[DFT-LDA] NaCuC2 (P4/mmm, #123) (remark: doubtful: it includes the strain energy of another functional's geometry): ΔHf = 0.49 eV/atom
[MACE-MPA-0 (machine-learned potential)] In2Ga2GeO8 (C2/m, #12): ΔHf = -1.85 eV/atom